Computed values

Within rev-vdW-DF2, the band of the antisymmetric C-H stretch of CH2 bonded to two C (mixed with the antisymmetric C-H stretch of CH2 bonded to C and Si; one mode per cell) at the reacting site after the step O-H* + Si(nPr)Cl3 → O-Si(nPr)Cl2* + HCl on hydroxylated monoclinic HfO2(-111), with 2.3 terminal OH and 2.3 bridging OH per nm² (1.3 nm² cell) (remark: such values missed their lab check in r2SCAN+rVV10; the product may have lower forms) is found to have a harmonic vibrational wavenumber ν̃ of 2956 cm-1.

Cd on In's site next to P on In's site in zinc-blende InP (F-43m) (charge -1, C1 symmetry, local vibrational mode: the 7th highest of 10, mostly of atoms other than the defect's P, in a phonon gap) was studied in r²SCAN (remark: its lab check passed, but had no case like this), where its ω_harm equals 266 cm-1.

Within LAK on r2SCAN geometries, a Ga atom (neighbours O at 1.92, 1.93, 2.01 and 2.09 Å; H at 1.55 Å; nearest metal Ga at 2.87 Å; 1.55 Å from the defect) at interstitial H (charge -1; as H on metal; nearest metals Ga at 1.6 Å, Ga at 2.3 Å, Ga at 2.6 Å, Ga at 3.0 Å and Ga at 3.2 Å) in non-crystalline Ga-Zn oxide of metal composition Ga:Zn = 5:1 (remark: such values missed their lab check; a learned potential made the glass; usually not the lowest form at this charge) is found to have a C_Q(⁷¹Ga) of -29.7 MHz and an asymmetry parameter η of the electric field gradient tensor of 0.54.

Within HSE06 on r2SCAN+rVV10 geometries, polar orthorhombic (Pca21) HfO2 with Lu on 6.25% of the cation sites and compensating vacancies on 1.56% of the O sites (coherent with the (111) plane of the polar phase at -2% biaxial strain, in its own most stable orientation, one SQS supercell (Hf30Lu2O63)) (remark: not checked against measurements) is found to have an energy difference from the polar Pca2_1 film, E − E_film(Pca2_1) of -0.9 meV per formula unit.

Within RPBE ΔSCF on r2SCAN+rVV10 geometries, a C atom (bonded to 3 H and Si) of intact adsorbed SiMe(OMe)3 on adsorbate-free Cu(111) (surface coverage 1.14 nm⁻²) (remark: its lab check passed, but had no case like this; the hole is probably overscreened in this small cell) is found to have a C 1s BE (vs. E_F, one-point calibration to experiment) of 285.24 eV.

Within binary-encounter-Bethe (BEB) theory on Hartree-Fock orbitals with an ωB97M-V threshold, gaseous MgCp2(NH3) (name: amminebis(cyclopentadienyl)magnesium) (remark: not checked against measurements) is found to have a total electron-impact ionization cross section Q_ion(50 eV) of 27.2 Å², a total electron-impact ionization cross section Q_ion(70 eV) of 28.3 Å², a total electron-impact ionization cross section Q_ion(100 eV) of 27.2 Å², a total electron-impact ionization cross section Q_ion(200 eV) of 21.3 Å², a total electron-impact ionization cross section Q_ion(500 eV) of 12.3 Å² and a total electron-impact ionization cross section Q_ion(1000 eV) of 7.43 Å².

Within r2SCAN on HSE06 geometries, the magnesium–zinc complex (MgAl–ZnAl) in wurtzite aluminum nitride (charge 0, spin 1, about Cs symmetry, nucleus: Al with 4 N at 1.84 to 1.92 Å, 3.84 Å from the atom with the most spin, mean of 2 alike) is found to have a ²⁷Al quadrupolar coupling constant of 4.90 MHz and a ∫(ρ↑ − ρ↓) dV over the atom's Voronoi cell of -0.002 electrons.

Within LDA, rs-ZnS with 25 cation% Ca (0 GPa, Zn36Ca12S48 quasirandom supercell, single configuration) (remark: the same calculation in r2SCAN+rVV10 missed its lab check) is found to have a total energy relative to the wurtzite structure of 222.4 meV per formula unit.

a-In-W-O (In:W = 5:1) containing an H_i defect (realization no. 5 of the 165-atom cell) was studied in HSE06 + transition-state theory with r2SCAN prefactors (remark: a learned potential made the glass; the activation energy is too high, to judge by measurements on In-Ga-Zn oxides), where its log10 D (cm²/s) at 100 °C, q = +1 equals -15.4, its log10 D (cm²/s) at 200 °C, q = +1 equals -12.5, its log10 D (cm²/s) at 300 °C, q = +1 equals -10.6 and its log10 D (cm²/s) at 400 °C, q = +1 equals -9.3.

the TiN/o-Hf0.5Zr0.5O2/TiN stack in short circuit ((001)-oriented Pca2_1 film, Ti-terminated (111) electrodes) (8 cation planes thick, ordered alloy, rock-salt TiN strained to fit the film, abrupt single-domain model, polarization counted from cubic fluorite, with La in place of all the outermost cations and 1/2 O removed for each outermost cation at its top interface, polarized away from the top interface) was studied in r2SCAN+rVV10 (remark: not checked against measurements; the film became distorted at an interface), where its through-thickness electric field in the film (positive along P, negative against it) equals -8.1 MV/cm.

Within r²SCAN, C on S's site next to Re on Mo's site in 2H-MoS2 (P63/mmc) (2H polytype, at the measured lattice, charge 0, Cs symmetry, local vibrational mode: the 3rd highest of 3) is found to have a Δω_harm (¹²C→¹³C at defect C) of -20.8 cm-1.

Ni(CH2CHCH2)2* → Ni(CH2CHCH2)* + CH2CHCH2* on the Al/Ni-terminated NiAl(110) surface with 12.8 preadsorbed Al atoms/nm² (simulation cell of 0.94 nm² in the surface plane) was studied in harmonic transition-state theory on optB88-vdW//rev-vdW-DF2 (remark: the same calculation in rev-vdW-DF2 missed its lab check on clean surfaces' barriers; the surface itself rearranges; may be too fast, as any rise to the separated fragments isn't counted), where its log10 of the fraction of gas-phase collisions with the surface that lead to reaction at 300 °C equals 0.0.

the reaction SiH2I2* → SiHI2* + H* on Si-terminated NiSi2(111) precovered with 15.6 Ni per nm² (1.15 nm² cell) was studied in r2SCAN+rVV10//rev-vdW-DF2 (remark: not checked against measurements; an adsorbed state may be short-lived; it may split as it lands), where its energy change of the surface reaction, each species adsorbed on its own equals -0.09 eV.

Within optB88-vdW//rev-vdW-DF2, the reaction SiHCl3* → SiCl3* + H* on Si-terminated tetragonal MoSi2(112) precovered with 3.6 (Cp) per nm² (simulation cell of 1.65 nm² in the surface plane) (remark: the same calculation in rev-vdW-DF2 missed its lab check on clean surfaces' barriers; the barrier may be too high, as the path starts above the reactants' lowest state; the layer rearranges into a higher form than its reference, and a lower one may exist; the search may have missed a lower arrangement of the layer; the barrier may be too low, as DFT didn't follow the whole path) is found to have an activation barrier relative to the adsorbed reactant of 1.70 eV and a transition-state energy relative to the gas-phase reactant of 1.22 eV.

Within rev-vdW-DF2, the reaction HfHCp(NH)Cl* → HfHCp(NH)* + Cl* on Hf/N-terminated HfN(100) is found to have a stretched Hf-Cl bond length in the TS geometry (bond breaking) of 3.39 Å, a ν‡ (magnitude of the imaginary frequency, fixed slab) of 41 cm-1, a Q_ads^TS (Bader, net) of -1.11 e and a zero-point energy contribution to the forward activation barrier of -0.01 eV.

The removal of one surface atom as SiO(g) on rearranged form of bare C54-TiSi2(001), after adsorbing 23.0 O per nm² (lateral cell area of 1.57 nm²) was studied in rev-vdW-DF2//r2SCAN+rVV10 (remark: not checked against measurements; a rebuilt layer, which a real surface needn't reach; an upper bound), where its removal energy at the easiest site found, with any ligands taken from the surface equals 5.01 eV.